Calculated properties

We ran DFT (PBEsol) on Pt3PdSi4 [P21/m] and found that its density of states within about 0.4 eV of the Fermi energy is 0.245 states/eV per atom.

We ran GFN1-xTB (tight binding) on sulfur-site selenium (next to 4 W and 2 Zr) in ZrWS2 [Pmm2, no. 25] (x_Se = 25%) (remark: doubtful: it relaxed to a cell whose proportions differ from the given one's by over 8%) and found that its density of states within about 0.4 eV of the Fermi energy is 0.929 states/eV per atom.

When Ge is calculated with PBE+D3(BJ), the density of states within about 0.4 eV of the Fermi energy is 0.035 states/eV per atom.

When LaB6 [Pm-3m, no. 221] is calculated with DFT (PBE) (remark: doubtful), the density of states within about 0.4 eV of the Fermi energy is 0.121 states/eV per atom.

We ran DFT (PBE) on tantalum-site vanadium in Ta2NbC2 [R-3m, no. 166] (sublattice concentration 1/14) and found that its density of states within about 0.4 eV of the Fermi energy is 0.364 states/eV per atom.

We ran r2SCAN meta-GGA on Cu6Ir3Pt [P-6m2, no. 187] and found that its density of states within about 0.4 eV of the Fermi energy is 0.831 states/eV per atom.

When a sheet of TaMoS4 is calculated with DFT-LDA, the density of states within about 0.4 eV of the Fermi energy is 0.413 states/eV per atom.

We ran DFT (PBE) on vanadium-site tantalum in V2CoNiSi2 [P-4m2, no. 115] (sublattice concentration 1/8) (remark: doubtful) and found that its density of states within about 0.4 eV of the Fermi energy is 0.687 states/eV per atom and its spin polarization around the Fermi energy is 46.50 %.

We ran PBE+D3(BJ) on tellurium-site bromine (next to 3 Hf) in Hf2TiSe4Te2 [P3m1, no. 156] (x_Br = 12.5%) (remark: doubtful) and found that its density of states within about 0.4 eV of the Fermi energy is 0.272 states/eV per atom.

When a neutral Sr-on-K antisite in KSrNbPO6 [F-43m] (40-atom cell) is calculated with r2SCAN meta-GGA, the density of states within about 0.4 eV of the Fermi energy is 0.454 states/eV per atom.

We ran r2SCAN meta-GGA on MoCoAl10 [R-3] and found that its density of states within about 0.4 eV of the Fermi energy is 0.454 states/eV per atom.

When tungsten-site rhenium in WPt3 [I4/mmm, no. 139] (x_Re = 11.1%) is calculated with r2SCAN meta-GGA, the density of states within about 0.4 eV of the Fermi energy is 0.635 states/eV per atom.